r2SCAN+rVV10 predicts that C<sub>4</sub>H<sub>12</sub>Cu<sub>3</sub>N<sub>20</sub> (space group P-1, No. 2) has a hole eff. mass (5° from a) of 3.7 mₑ, an effective hole mass 13° away from the [01−1] direction of 11 mₑ and an effective hole mass 7° away from the [111] direction of 24 mₑ.